When a neutral Ga-on-Sb antisite in Ga$_4$N$_2$AsSb (P$\bar{4}$m2) (32-atom supercell, referenced to the pure elements) is calculated with PBEsol (remark: doubtful), the E$_{form}$ is -0.6 eV.